r²SCAN gives Sr2In3Ge2 (C2/m, no. 12) a unscreened plasma energy of free electrons of 4.15 eV, a least unscreened plasma energy over polarisations of 3.72 eV, a lowest plasmon of 12.06 eV, a plasmonic quality −ε1/ε2 at 633 nm of 0.27, a sunlight absorbed by an opaque piece of 35 % and a daylight through a 10 nm film of 21 %.
r²SCAN gives LaRh3Ge2 (Imma, no. 74) an electrons per atom (filled shells, Ge 4s) of 1.3, a band centre from the Fermi level (filled shells, Ge 4s) of -9.68 eV, an electrons per atom (filled shells, Ge 4p) of 2.7 and a band centre from the Fermi level (filled shells, Ge 4p) of -4.00 eV.
r2SCAN+rVV10 gives C16H18AuCl2NO2 (P-1) a mean Bader charge (N) of -1.29 e, a mean Bader charge (H) of 0.06 e, a mean Bader charge (Au) of 0.70 e, a mean Bader charge (C) of 0.15 e, a mean Bader charge (O) of -1.23 e and a mean Bader charge (Cl) of -0.25 e.
r2SCAN+rVV10 gives AgPb2Cl5 (C2/c, no. 15) an electron mass (at 5° from a) of 0.56 m_e, an electron mass (at 5° from the normal to the ab plane) of 1.4 m_e and an electron mass (along b) of 2.7 m_e.
r²SCAN predicts that TlGdW2O8 (P-3m1) has a site moments (Gd) of 6.86 μB.
r²SCAN gives Sr2RhPt3Sb4 (P-4m2, no. 115) an electrons per atom (filled shells, Sb 5p) of 3.6 and a band centre from the Fermi level (filled shells, Sb 5p) of -3.91 eV.
r²SCAN gives ZrZn11 (I4_1/amd, no. 141) a volume of 14.7 Å³/atom.
r2SCAN+U gives NiPt2F8 (C2/m, no. 12) a volume of 12.7 Å³/atom.
r2SCAN+rVV10 gives Rb2PbU3S8 (R3m, no. 160) an energy of formation of -1.52 eV/atom.
r2SCAN+rVV10 predicts that RbNaLa2Br8 (P2/m, no. 10) has an electron mass (along b) of 34 m_e.
r²SCAN gives Mg2CuN (Cmcm) a mean interband ε2 from 800 to 2500 nm of 15.
r²SCAN gives Ni12ZnB5 (Immm, no. 71) a bulk modulus of 236 GPa.
r2SCAN+rVV10 predicts that BaP3 (P2_1/c, no. 14) has a bulk over shear modulus of 1.71, a longitudinal sound speed of 4.60 km/s, a transverse sound speed of 2.64 km/s, a mean sound speed of 2.93 km/s, a Debye temperature of 298 K and a minimum lattice thermal conductivity of 0.64 W/(m K).
r²SCAN predicts that RbKTeF6 (P3, no. 143) has a nearest neighbours (Te–F) of 1.98 Å, a nearest neighbours (K–F) of 2.74 Å and a nearest neighbours (Rb–F) of 2.75 Å.
r2SCAN+rVV10 predicts that CuSnOS (P4/nmm, no. 129) has an electrons per atom (filled shells, O 2p) of 5.0, a band centre from the Fermi level (filled shells, O 2p) of -4.46 eV, an electrons per atom (filled shells, S 3p) of 4.8 and a band centre from the Fermi level (filled shells, S 3p) of -3.19 eV.
r²SCAN gives Ni5InSe (P4/mmm) a bulk modulus of 163 GPa.